First-principles data

crystal	space group	system	functional	result	measured
InWN$_3$	Pmc2$_1$, #26	lattice parameters set to YWN$_3$ values	PBEsol	mean NN distance 1.964 Å; mean bond length between the In site and its 8 nearest neighbours 2.552 Å	-
LuTaSe$_4$	P2/c, #13	+3.6% shear deformation between [001] and [010]	r2SCAN	mean NN distance 2.557 Å; shortest Ta–X distance (X in the first shell) 2.420 Å; first-shell Ta bond distance (max.) 2.667 Å	-
CsScTe$_2$	Ama2, #40	lattice parameters set to CsAlTe$_2$ values	HSE06	mean NN distance 3.034 Å; mean bond length between the Sc site and its 4 nearest neighbours 2.759 Å	-
Si$_2$H$_7$NS	Cc, #9	+1.5% equibiaxial strain in (001), other strain components zero	r2SCAN+rVV10	mean NN distance 1.376 Å; shortest N–X distance (X in the first shell) 1.027 Å; first-shell N bond distance (max.) 1.048 Å	-
ZrV$_5$C$_4$	P3m1, #156	lattice parameters set to ZrTi$_5$C$_4$ values	r2SCAN	mean NN distance 2.080 Å; average first-shell bond length around the V site 2.115 Å	-
TlCdCrBr$_6$	P312, #149	lattice parameters set to TlCdCrCl$_6$ values	PBEsol	mean NN distance 2.545 Å; mean bond length between the Br site and its 2 nearest neighbours 2.568 Å	-
LaYH2I4	C2/m	on the lattice of LaScH2I4	rVV10	mean NN distance 2.712 Å; mean bond length between the Y site and its 3 nearest neighbours 2.269 Å	-
HfZrIr2Co2In2	P-4m2	-2.4% biaxial strain in the (001) plane, other dimensions held	PBEsol	mean NN distance 2.698 Å; shortest In–X distance (X in the first shell) 2.694 Å; first-shell In bond distance (max.) 2.712 Å	-
SiSe$_2$	P-3m1, #164	uniaxial [11-20] strain of -3%, laterally clamped	HSE06+D3	mean NN distance 2.415 Å; shortest Se–X distance (X in the first shell) 2.415 Å; first-shell Se bond distance (max.) 2.450 Å	-
CsRb3Cd4O2S4	P1	on the lattice of CsRb3Cd4O2Se4	r2SCAN	mean NN distance 2.530 Å; mean bond length between the S site and its 3 nearest neighbours 2.637 Å	-
ZnMnAsO	P4/nmm, #129	spiral magnetic structure, 90° turn angle	PBEsol	mean NN distance 2.249 Å	-
Mg$_4$In$_3$Sn	P4/mmm, #123	lattice parameters set to Mg$_4$In$_3$Ga values	r2SCAN	mean NN distance 3.095 Å; mean bond length between the Sn site and its 12 nearest neighbours 3.139 Å	-
post-perovskite CaPtO$_3$	-	+1.5% shear deformation between [100] and [010]	r2SCAN	mean NN distance 2.084 Å; shortest O–X distance (X in the first shell) 2.019 Å; first-shell O bond distance (max.) 2.058 Å	-
Pb3GeS3Se	R3m	on the lattice of Pb3SnS3Se	r2SCAN	mean NN distance 2.869 Å; mean bond length between the Ge site and its 6 nearest neighbours 2.855 Å	-
V$_2$AlN	P6$_3$/mmc, #194	lattice parameters set to Ti$_2$AlN values	r2SCAN	mean NN distance 2.248 Å; mean bond length between the V site and its 3 nearest neighbours 2.037 Å	-
WHfS$_4$	P-6m2, #187	lattice parameters set to WMoS$_4$ values	rev-vdW-DF2	mean NN distance 2.444 Å; mean bond length between the Hf site and its 6 nearest neighbours 2.475 Å	-
Cd$_4$Sn$_4$PNAs$_6$	P1, #1	lattice parameters set to Zn$_4$Sn$_4$PNAs$_6$ values	PBEsol	mean NN distance 2.389 Å	-
Ni$_3$B	I-42m, #121	lattice parameters set to Fe$_3$B values	PBEsol	mean NN distance 2.091 Å; average first-shell bond length around the Ni site 2.450 Å	-
YGaSn	P6/mmm, #191	lattice parameters set to PuGaSn values	PBEsol	mean NN distance 2.927 Å; mean bond length between the Y site and its 14 nearest neighbours 3.238 Å	-
TaRu	Cmcm, #63	lattice parameters set to TaCu values	r2SCAN	mean NN distance 2.629 Å; mean bond length between the Ru site and its 11 nearest neighbours 2.712 Å	-
Sn$_2$ZrSe$_5$Te	P3m1, #156	lattice parameters set to Sn$_2$TiSe$_5$Te values	r2SCAN+rVV10	mean NN distance 2.719 Å; mean bond length between the Zr site and its 6 nearest neighbours 2.691 Å	-
ZnSe	P6$_3$mc, #186	lattice parameters set to ZnS values	HSE06	mean NN distance 2.349 Å; mean bond length between the Se site and its 4 nearest neighbours 2.349 Å	-
ordered Ga$_{0.2}$Al$_{0.8}$P$_{0.4}$As$_{0.6}$	R3m, #160	+3.6% shear deformation between [11-20] and [0001]	HSE06	mean NN distance 2.400 Å; shortest P–X distance (X in the first shell) 2.369 Å; first-shell P bond distance (max.) 2.412 Å	-
V$_2$C	P-3m1, #164	-	r2SCAN	mean NN distance 2.021 Å; lattice parameter a 2.880 Å; c 4.502 Å; mean bond length between the V site and its 3 nearest neighbours 2.021 Å	a = 2.9, c = 4.587 Å (Mo2C type)
Al$_3$Te$_2$Se$_2$	C2/m, #12	+1.5% equibiaxial strain in (100), other strain components zero	r2SCAN	mean NN distance 2.616 Å; shortest Al–X distance (X in the first shell) 2.539 Å; first-shell Al bond distance (max.) 2.990 Å	-
V$_3$Al$_2$C$_2$N$_3$	R3m, #160	lattice parameters set to V$_3$Cr$_2$C$_2$N$_3$ values	r2SCAN	mean NN distance 2.057 Å; mean bond length between the Al site and its 6 nearest neighbours 2.074 Å	-
Sc$_4$IrNi$_2$Zn	R-3m, #166	uniaxial [1-100] strain of -1.5%, laterally clamped	r2SCAN	mean NN distance 2.733 Å; shortest Sc–X distance (X in the first shell) 2.724 Å; first-shell Sc bond distance (max.) 3.283 Å	-
Al$_2$TeSe$_2$	P1, #1	lattice parameters set to Ga$_2$TeSe$_2$ values	HSE06	mean NN distance 2.411 Å; mean bond length between the Al site and its 4 nearest neighbours 2.492 Å	-
In$_2$AlN$_2$As	P3m1, #156	+2% equibiaxial strain in (0001), other strain components zero	r2SCAN	mean NN distance 2.136 Å; shortest As–X distance (X in the first shell) 2.370 Å; first-shell As bond distance (max.) 2.709 Å	-
Ti$_6$ZnSn	P4/mmm, #123	+1.5% equibiaxial strain in (001), other strain components zero	r2SCAN	mean NN distance 2.875 Å; shortest Ti–X distance (X in the first shell) 2.850 Å; first-shell Ti bond distance (max.) 3.016 Å	-
TaW$_2$N$_3$	R32, #155	lattice parameters set to TaV$_2$N$_3$ values	r2SCAN	mean NN distance 2.119 Å; mean bond length between the W site and its 6 nearest neighbours 2.120 Å	-
BaSe2Mo2O11	Cmc21	+2.25% biaxial strain in the (010) plane, other dimensions held	PBEsol	mean NN distance 1.803 Å; shortest Mo–X distance (X in the first shell) 1.721 Å; first-shell Mo bond distance (max.) 2.231 Å	-